PBE0 run on As4GeS8 (F-43m, #216) finished: calculated E_g^dir = 2.810 eV, median optical transition energy = 5.056 eV